Computed values

When Sr11Ir4O24 [I41/a] is calculated with r²SCAN, the mean on site force constant (Sr) is 103 N/m, the mean on site force constant (Ir) is 742 N/m and the mean on site force constant (O) is 173 N/m.
When ZnSnF4 [P-1] is calculated with r²SCAN, the mean on site force constant (Zn) is 165 N/m, the mean on site force constant (Sn) is 132 N/m and the mean on site force constant (F) is 88 N/m.
When Lu2GeO5 [Pnma] is calculated with r²SCAN, the mean on site force constant (Lu) is 231 N/m, the mean on site force constant (Ge) is 510 N/m and the mean on site force constant (O) is 228 N/m.
We ran r²SCAN on SrPdP [P6_3/mmc] and found that its mean on site force constant (Sr) is 68 N/m, its mean on site force constant (Pd) is 105 N/m and its mean on site force constant (P) is 110 N/m.